r2SCAN meta-GGA gives Y2MgGe2 in P4/mbm (r2SCAN structure) a Sharvin conductance per unit area through the (001) plane of 0.262 ×10¹⁵ S/m², a Sharvin conductance per unit area through the (100) plane of 0.175 ×10¹⁵ S/m², a Sharvin conductance per unit area through the (110) plane of 0.166 ×10¹⁵ S/m², a Sharvin conductance per unit area through the (101) plane of 0.252 ×10¹⁵ S/m² and a Sharvin conductance per unit area through the (111) plane of 0.242 ×10¹⁵ S/m².